According to rev-vdW-DF2, atomic Si adsorbed on Ni-terminated δ-Ni2Si(100) (axes b < a < c) precovered with 13.4 Si per nm² (1.05 nm² cell) has a shortest bond between an Si atom of the adsorbate and an Si atom of the surface of 2.40 Å and a d_min(Si–Ni), adsorbate Si to surface Ni of 2.42 Å. At the rev-vdW-DF2 level, the band of the C-H stretch of CH3 bonded to N (the 2nd highest in wavenumber of 3 such; one mode per cell) at the reacting site before the step NMe2* + H* → HNMe2 (earlier: HNMe2 dissociates at a bond to H) on pristine Ir(111) (simulation cell of 1.0 nm²) shows a mean internuclear distance r of the bonds taking part in the stretch of 1.111 Å. At the HSE06 level, a nitrogen substitutional on oxygen neighboring a silicon substitutional on hafnium in ordered Hf0.5Zr0.5O2 (Pc, #7) (polar orthorhombic phase, Hf and Zr in alternate (001) planes, charge 0, spin 1/2, on the O site with 2 Hf and 1 Zr at a mean 2.11 Å, about C1 symmetry, nucleus: O with 1 Si at 1.98 Å, 2 Zr at 2.15 to 2.31 Å and 1 Hf at 2.18 Å, 2.64 Å from the atom with the most spin) (remark: this charge is never the stable one) shows a ¹⁷O principal hyperfine coupling constant (smallest in magnitude) of -4.70 MHz, a ¹⁷O principal hyperfine coupling constant (middle by magnitude) of -4.96 MHz, a principal component of A(¹⁷O) with the largest absolute value of -17.0 MHz and a core spin-polarisation contribution to A_iso(¹⁷O) of 2.92 MHz. At the DLPNO-CCSD(T)/CBS//B3LYP-D4 plus ωB97M-V/SMD solvation level, the splitting of the Si–Si linkage in Si(SiH3)F2-SiH3 (a molecular model of silicon) by the combined action of two HF in water (associative reaction path, 1 M etchant as a preformed complex, 3 added explicit waters) (remark: this method missed its lab check) shows a Gibbs free energy of association of the separated reactants into the reactant complex at 25 °C of 32.0 kJ/mol. At the r2SCAN+rVV10//rev-vdW-DF2 level, the Ni(NO)* ⟶ Ni* + NO* dissociation on the Al-terminated (10-11) facet of Ni2Al3 (remark: the same calculation in rev-vdW-DF2 missed its lab check; a ligand is bound by another atom than usual) shows an activation barrier relative to the adsorbed reactant of 0.30 eV. At the ωB97X-D3(BJ) level, the gas-phase abstraction Ti(N(CH3)2)2Cl2 + NH2 → Ti(CH3NCH2)(N(CH3)2)Cl2 + NH3 shows an entropy of reaction at 298 K and 1 bar of 6.6 J/(mol K) and a ZPE correction to ΔH_rxn of 8.8 kJ/mol. At the r2SCAN + one-dimensional multiphonon theory with HSE06 coupling level, a sulfur substitutional on oxygen neighboring a tin substitutional on silicon in α-quartz SiO2 (N↑ − N↓ equivalent to 0 μB at q = 0 and 1 μB at q = -1) (remark: one vibration describes it poorly; near or past the s-wave limit, so it only shows fast capture; such values missed their lab check badly, and real capture can be far faster) shows a direct nonradiative multiphonon electron capture cross section at T = 300 K, initial charge state 0 of 1.7e-13 cm². According to r2SCAN+rVV10, a shorted capacitor of wurtzite Al0.67Sc0.33N (0001) between W(110) electrodes (8 cation planes thick, ordered alloy with zigzag chains of the rarer cation, bcc W strained to fit the film, abrupt single-domain model, with 1/3 N removed for each outermost cation at its top interface, polarized away from the top interface) (remark: the same calculation in HSE06 missed its lab check) has an electron barrier height for polarization directed away from the interface of 0.96 eV, an electron SBH at the interface on the head side of the polarization vector of 1.48 eV, a hole barrier height for polarization directed away from the interface of 2.36 eV and a hole barrier height for polarization directed toward the interface of 1.85 eV. According to r2SCAN-D4//ωB97X-D3(BJ), the gas-phase dissociative electron attachment e⁻ + NbF5(OMe2) → NbF5⁻ + Me2O (remark: not checked against measurements) has a 0 K thermochemical threshold energy of -0.58 eV. At the CCSD(T) with measured sublimation enthalpies level, the reaction WH2Cp2(g) + 20 O3(g) → W(s) + 10 CO2(g) + 6 H2(g) + 20 O2(g) shows a heat of reaction at 298 K (ΔH) of -74.47 eV. At the HSE06 on r2SCAN geometries level, an In atom (neighbours O at 2.03, 2.06 and 2.10 Å; nearest metal Zn at 2.70 Å; 3.54 Å from the defect) with the most spin in its sphere at an O vacancy holding one H (charge 0; as H on metal; the missing O was bonded to 2 In and 1 Zn; nearest metals Zn at 1.8 Å, In at 1.8 Å, In at 3.3 Å, Ga at 3.5 Å and In at 3.5 Å) in amorphous In-Ga-Zn oxide (In:Ga:Zn = 4:2:3) (remark: not checked against measurements; a learned potential made the glass; it may ionize in a larger cell; this method's Ga and In couplings were 30 to 70% too small in two measured radicals; the isotropic part lacks core polarization; this form is never the stable one in HSE06) shows a ¹¹⁵In isotropic hyperfine coupling constant of 4843 MHz, a weakest principal hyperfine coupling to the indium-115 nucleus of 4749 MHz, a principal hyperfine parameter Aii of ¹¹⁵In (second largest in magnitude) of 4752 MHz and a principal hyperfine parameter Aii of ¹¹⁵In (largest in magnitude) of 5029 MHz. According to HSE06 on r2SCAN geometries, an O atom (bonded to 2 Ga and 1 Zn at 1.84 to 2.09 Å) in gallium zinc oxide (amorphous, 2 Ga per 1 Zn) (undefected host, quenched structure no. 4) (remark: such values missed their lab check; a learned potential made the glass) has a ¹⁷O QCC (C_Q) of 5.93 MHz. According to PBEsol, a random distribution of cobalt vacancies in Co2Si (Pnma, #62) (5% of Co sites or 3.1 defects per 100 total sites, initial magnetic moments parallel) (remark: any ferromagnetism of this host is weak, and may not be real) has an electronic density of states at the Fermi energy, N(EF) of 0.87 states/(eV atom). At the r2SCAN+rVV10 level, polar orthorhombic (Pca21) ZrO2 with Mg on 6.25% of the cation sites and compensating vacancies on 3.12% of the O sites ((111)-oriented film at 0% epitaxial strain, biaxial, one Zr30Mg2O62 special quasirandom structure, uniform switching through the t-phase) (remark: this method missed its lab check; the tetragonal structure is distorted; real films switch at far lower fields) shows an intrinsic switching field from the maximum slope of the energy path, forward of 6.2 MV/cm and a homogeneous-switching coercive field from the path's steepest slope, backward of 4.9 MV/cm. At the PBEsol level, the band of the symmetric Si-Cl stretch of Cl bonded to Si (mixed with the motion of the slab's own bonds; skeletal bend at Al bonded to six O; one mode per cell) at the reacting site after the step O-H* + Si(nPr)Cl3 → O-Si(nPr)Cl2* + HCl on α-Al2O3(0001) (hydroxylated, bridging OH: 15.3 nm⁻²) (simulation cell of 1.4 nm²) (remark: such values missed their lab check in r2SCAN+rVV10; the product may have lower forms; less sure, as it couples to atoms that were held) shows a wave number (harmonic) of 426 1/cm. At the ωB97M-V/SMD//B3LYP-D4 level, aqueous PAA/HF oxidation of the edge SiHF-Si bond on an H-terminated Si10 cage representing Si(100) (extra explicit H2O: 3, etchant: 1 M and preassociated, oxidation: multistep) (remark: this method missed its lab check) shows a Gibbs free energy of association of the separated reactants into the reactant complex at 25 °C of 15.5 kJ/mol, a Gibbs free energy change for forming the intermediate adduct from the separated reactants at 25 °C of 44.8 kJ/mol, a ΔG‡ of TS2 for Si–O formation with Si–Si cleavage, O–O cleavage and H transfer at 25 °C, measured from the separated reactants of 71.7 kJ/mol and a ΔG(separated reactants → product complex) at 25 °C of -488.9 kJ/mol. According to r2SCAN, ZrN (Fm-3m, #225) ([110] tensile deformation with full transverse and shear relaxation) (remark: past the first instability in r2SCAN) has a true stress at 22.5% elongation of 43.6 GPa, a true stress at 25% elongation of 44.1 GPa, a true stress at 27.5% elongation of 44.8 GPa, a true stress at 30% elongation of 45.1 GPa, a true stress at 32.5% elongation of 45.5 GPa and a true stress at 35% elongation of 45.7 GPa. At the r2SCAN level, a Ga atom (bonded to 5 O; 2.53 Å from the defect) at interstitial H (charge -1; as a hydroxyl; nearest metals Ga at 2.5 Å, Ga at 2.5 Å, Ga at 2.8 Å, Ga at 2.9 Å and Ga at 3.1 Å) in amorphous Ga2O3 (remark: not checked against measurements; a learned potential made the glass; metals trap two of the electrons; without the cell's charged background, about 0.2 eV higher per unit of positive charge; with the core hole its sign may differ) shows a Ga 1s binding energy shift without final-state effects, relative to the Ga average in the defect-free film of -0.15 eV and a Ga 1s binding energy shift without final-state effects, relative to the same atom in the absence of the defect of -0.23 eV. At the harmonic transition-state theory on rev-vdW-DF2 level, the elementary step H2O* → OH* + H* on the Si-precovered (15.3 per nm²) Si-terminated IrSi(011) surface, axes b < a < c (A = 1.57 nm²) (remark: this method missed its lab check on clean surfaces' barriers; the surface itself rearranges; the layer is metastable) shows a log10 of the forward rate constant in s⁻¹ at 200 °C of 12.0, a log10 of the forward rate constant in s⁻¹ at 300 °C of 12.0, a log10 of the forward rate constant in s⁻¹ at 400 °C of 12.1 and a log10(k_rev/s⁻¹) at 300 °C, per site at unit coverages of -4.3. According to HSE06, a carbon substitutional on oxygen neighboring a lutetium substitutional on hafnium in m-HfO2 (charge +2, spin 1/2, on the O site with 3 Hf at a mean 2.08 Å, about C1 symmetry, nucleus: Lu with 6 O at 2.13 to 2.28 Å and 1 C at 2.65 Å, part of the defect, 2.65 Å from the atom with the most spin) (remark: the isotropic part lacks core polarization) has a principal ¹⁷⁵Lu hyperfine coupling smallest in magnitude of -8.66 MHz, a principal ¹⁷⁵Lu hyperfine value (middle in size) of -12.2 MHz and a principal ¹⁷⁵Lu hyperfine value (largest in size) of -13.9 MHz. At the optB88-vdW on rev-vdW-DF2 geometries level, an ordered monolayer of the carboxylic acid C7H5F9O2 (R-COOH → RCOO* + ½ H2, R = 1H,1H,2H,2H-perfluorohexyl) on clean RuAl(110) surface (coverage 2.66 molecules nm⁻², 1 per surface cell) (remark: this kind of calculation missed its lab check; r2SCAN+rVV10's magnetism here may be an artefact; such changes were mostly too negative; noisy by about 0.05 eV) shows a change in work function after coating (Δφ) of -0.75 eV. At the HSE06 level, a copper substitutional on zinc neighboring a tin substitutional on zinc in wurtzite ZnO (charge +2, spin 1/2, about C1 symmetry, nucleus: O with 1 Cu at 1.91 Å and 3 Zn at 1.97 to 2.00 Å, 1.91 Å from the atom with the most spin) shows a Fermi contact hyperfine coupling a_iso of ¹⁷O of -37.4 MHz, an anisotropic part b of the ¹⁷O hyperfine interaction (A∥ = a_iso + 2b) of -15.8 MHz, an e²qQ/h for ¹⁷O of -1.98 MHz, an EFG asymmetry parameter η of 0.14, an integrated spin magnetization in the atom's Voronoi volume of 0.088 electrons and a Ns↑ − Ns↓ in the atom's PAW sphere of 0.005 electrons. At the LAK ΔSCF on r2SCAN geometries level, an O atom (neighbours Zn at 1.86 Å (which has 4 O), In at 2.07 Å (5 O), In at 2.09 Å (5 O); 1.98 Å from the defect) at an O vacancy (charge +2; the missing O was bonded to 2 In, 1 Ga and 1 Zn; nearest metals In at 2.5 Å, Zn at 2.5 Å, In at 2.6 Å, Ga at 3.1 Å and Ga at 3.1 Å) in amorphous In-Ga-Zn-O (In:Ga:Zn = 3:2:1) (remark: not checked against measurements; a learned potential made the glass; without the cell's charged background, about 0.2 eV higher per unit of positive charge) shows an O 1s chemical shift in binding energy, referenced to the average of all O sites in the defect-free film of -0.27 eV. At the r2SCAN+rVV10 level, the removal of one surface atom as CO2(g) on O adsorbed on clean diamond C(100)-2×1 with unbuckled dimers, 7.9 atoms/nm² (cell area 1.01 nm²) (remark: not checked against measurements; a rebuilt layer, which a real surface needn't reach; an upper bound; r2SCAN+rVV10's magnetism here may be an artefact) shows a removal energy of the most easily removed site found, with surface species providing any ligands of 1.46 eV. At the r2SCAN level, SiGe (F-43m) with Be on 3.12% of the Ge sites (7.3×10²⁰ cm⁻³) (ordered alloy, periodic array of neutral dopants, at the undoped r2SCAN lattice, no spin-orbit coupling) (remark: the same calculation in HSE06 missed its lab check) shows a calculated doping-induced band gap change between the host-like band edges of -0.083 eV. According to HSE06, an O vacancy with added H near the interface of Hf0.5Zr0.5O2/SiO2 on Si(001) (0.1 Å into a-Hf0.5Zr0.5O2 from interface 2 (first SiO2-Hf0.5Zr0.5O2 interface)) (remark: one site in one model) has a total spin magnetic moment (q = +1) of 0.00 Bohr magnetons, a shortest bond distance from the H atom, to a neighbouring Zr, charge state +1 of 2.055 Å and an IAO-based partial atomic charge on H at total charge +1 of -0.31 e. At the r2SCAN with half a core hole level, an O atom (neighbours Ga at 2.09 Å (which has 5 O), In at 2.18 Å (5 O), In at 2.18 Å (6 O), Zn at 2.29 Å (4 O), In at 2.29 Å (6 O)) in amorphous In-Ga-Zn-O (In:Ga:Zn = 3:1:1) (defect-free quenched configuration #7, spectral broadening 1 eV, measured ZnO peak used as the energy calibration standard) (remark: such values missed their lab check; a learned potential made the glass) shows an O K-edge absorption onset at a cross section of 0.25 Mb of 531.91 eV, a centre of gravity of the oxygen K-edge X-ray absorption spectrum over 528–548 eV of 538.72 eV, an oxygen K-edge absorption peak energy (1st of 4 peaks) of 534.8 eV, an energy position of oxygen K-edge XANES peak 2 of 4 of 537.7 eV, an O K-edge absorption peak energy (3rd of 4 peaks) of 540.2 eV and an O K-edge XANES peak energy (peak 4 of 4) of 544.2 eV. At the r2SCAN ΔSCF on r2SCAN+rVV10 geometries level, a surface Co atom (bonded to 9 Co, and to C of the adsorbate; 0.1 Å above the adsorbate-free surface's top heavy atom; one of 3 alike) beside the adsorbed product of the step NMe2* → NMe* + CH3* (earlier: NMe2 is adsorbed alone) on bare Co(0001) surface (adsorption density 1.19 nm⁻²) (remark: its lab check passed, but had no case like this; the product may have lower forms; about the mean of a spin-split line) shows a Co 2p3/2 binding energy shift relative to the substrate peak of -0.05 eV, a Co 2p3/2 initial-state shift vs. the substrate line of -0.09 eV and a Co 2p3/2 core-level shift from the substrate line (final-state part only) of 0.04 eV. At the r2SCAN level, vanadium diffusion by exchange with a vacancy in RhSi (Pnma, #62) (Rh-substitutional, in a pair with V_Rh, axes chosen so that c > a > b) (remark: not checked against measurements) shows an impurity–vacancy binding energy (positive if attractive) of 0.28 eV. At the ωB97X-D3(BJ) level, an intermediate in the insertion channel leading to Rh(GeH2Cl)Cl2 in the gas-phase RhCl3 + GeH2 reaction (singlet state, after bond formation but before bond cleavage) (remark: a ground state's spin is unsure) shows a S − ΣS(free reactants) at 298 K, 1 bar of -157.2 J/(mol K). At the PBE0-D3(BJ)//ωB97X-D3(BJ) level, the reactant complex of the gas-phase ligand exchange Rh(EtCp)(cod) + AlH3 → RhH(cod) + AlH2(EtCp) (singlet; cod: 1,5-cyclooctadiene) (remark: not checked against measurements) shows a H(298 K) − ΣH(free reactants, 298 K) of -54.8 kJ/mol. At the HISS level, Sb on Si's site near the interface of pseudomorphic Si0.75Ge0.25 on Si(001) (2.0 Å on the Si side of interface 1, site bonded to 4 Si atoms) (remark: one site in one model; shallow levels aren't counted) shows an equilibrium defect charge state across the full band gap of Si0.75Ge0.25 of 1 e.